{"formula": "the gas-phase reaction Cu(hfac)(PF3) → Cu(hfac) + PF3", "case": "hfac: hexafluoroacetylacetonato", "xc": "a collision-limit estimate on PBE0-D3(BJ)", "remark": "not checked against measurements", "common logarithm of an upper bound on the high-pressure-limit rate constant in s⁻¹ at 200 °C": 2.6}
{"formula": "gas-phase reaction LaCp2(OEt) → LaCp2 + OEt", "xc": "a collision-limit estimate on CCSD(T)//PBE0-D3(BJ)", "remark": "not checked against measurements; a large T1 diagnostic", "common logarithm of an upper bound on the high-pressure-limit rate constant in s⁻¹ at 200 °C": -33.5, "common logarithm of an upper bound on the high-pressure-limit rate constant in s⁻¹ at 300 °C": -24.2, "common logarithm of an upper bound on the high-pressure-limit rate constant in s⁻¹ at 400 °C": -17.7}